Calculated properties

formula  symmetry  functional  energy of formation [eV/atom]
S4Sc4Se  C2/m, monoclinic  r2SCAN meta-GGA  -2.12